Computed values

crystal	space group	system	functional	remark	result
Pt5In	P-62m	-	r²SCAN+rVV10	-	density of states N(E) averaged over approximately EF ± 0.4 eV 0.965 states/eV per atom
Ca₅YAg₃	Amm2, No. 38	-	DFT-r2SCAN	-	density of states N(E) averaged over approximately EF ± 0.4 eV 0.808 states/eV per atom; mixing energy relative to Ca₂Ag and Y₂Ag in the P6̄2m structure 40.25 meV atom⁻¹
Ti₅VC₃N₃	Pm, No. 6	chlorine-for-nitrogen substitution (Cl_N) (next to 5 Ti and 1 V), substituted fraction x = 1/6	DFT-r2SCAN	-	density of states N(E) averaged over approximately EF ± 0.4 eV 0.351 states/eV per atom
ScHfZr₂	P4/mmm, No. 123	-	DFT-PBEsol	-	density of states N(E) averaged over approximately EF ± 0.4 eV 1.380 states/eV per atom
La₃Pt₉ZnB₂	P3̄m1, No. 164	phosphorus-for-boron substitution (P_B), substituted fraction x = 1/4	HSE12s	-	density of states N(E) averaged over approximately EF ± 0.4 eV 0.222 states/eV per atom
NiAu4Cu2	I4/mmm	neutral Ni vacancy, 28-atom cell	vdW-DF-cx	doubtful: the average over energy may be far from the value at the Fermi level itself, and can even change the other way	density of states N(E) averaged over approximately EF ± 0.4 eV 0.432 states/eV per atom
WRh₃	C2/m, No. 12	neutral tungsten-on-rhodium antisite defect (W_Rh) (site 2 of 3), periodic cell with 32 atoms	SOGGA	-	density of states N(E) averaged over approximately EF ± 0.4 eV 0.754 states/eV per atom
Nb₃W₂Mo	P4mm, No. 99	neutral tungsten vacancy (V_W) (14-fold site), periodic cell with 24 atoms	vdW-DF-C09	-	density of states N(E) averaged over approximately EF ± 0.4 eV 0.836 states/eV per atom
CaMg₂Co₉	C2/m, No. 12	zinc-for-magnesium substitution (Zn_Mg), substituted fraction x = 1/6	DFT-r2SCAN	-	density of states N(E) averaged over approximately EF ± 0.4 eV 0.795 states/eV per atom; near-EF spin polarization -64.64 %; total spin magnetic moment of the cell 44.69 μB; max. atomic spin moment ms 1.929 μB
TiIrCo₄	F4̄3m, No. 216	-	optB88-vdW	-	density of states N(E) averaged over approximately EF ± 0.4 eV 1.299 states/eV per atom; near-EF spin polarization -49.89 %; max. atomic spin moment ms 1.401 μB
MgScS₂	R3̄m, No. 166	neutral interstitial sulfur (Sᵢ), periodic cell with 28 atoms	DFT (LDA)	-	density of states N(E) averaged over approximately EF ± 0.4 eV 0.369 states/eV per atom
BaIr	R3̄m, No. 166	neutral barium vacancy (V_Ba), periodic cell with 28 atoms	DFT-PBEsol	doubtful	density of states N(E) averaged over approximately EF ± 0.4 eV 1.144 states/eV per atom; total spin magnetic moment of the cell 4.028 μB